Calculated properties

PbMgFeH6 in F-43m, No. 216, at 12 GPa / PBEsol / volume 7.9 Å³/atom
Mg2SnBr6, 2D form, +3% biaxial strain in its plane / PBEsol / calculated smallest direct gap 3.062 eV